## Na2MgBr4 (space group Cmmm), (201) surface
the study of adsorption in HSE06+D4 (starting from r2SCAN+rVV10's structures) results
ΔE_ads(CO) at the HSE06-D4 level: -0.35 eV

## CsNdTe2 (space group R-3m), (10-14) surface
the study of adsorption in HSE06+D4 (starting from r2SCAN+rVV10's structures) results
ΔE_ads(CO) at the HSE06-D4 level: -0.54 eV